Within hybrid DFT (HSE06), tetragonal Hf<sub>3</sub>Ga<sub>2</sub> [#127] (biaxially strained by +1% in the (001) plane) is found to have a mean atomic volume of 19.4 Å^3/atom.